DFT (PBEsol) run on Cu [Fm-3m], solute Si on the (100) surface, unreconstructed, with the step along [011], on the vicinal (9 -1 1) surface with terraces 11.4 Å wide, one Si per 7.6 Å of step, with Si in place of a top-layer Cu atom at the step's foot (remark: converged only to about 0.04 eV) finished: ΔΦ relative to the clean surface = 0.01 eV